r²SCAN run on LiSr2CuH6 [No. 139] finished: net spin moment = 0.00 Bohr magnetons per atom
GGA-PBE run on MgGaSbSe [No. 31] finished: formation energy per atom = -0.63 eV atom⁻¹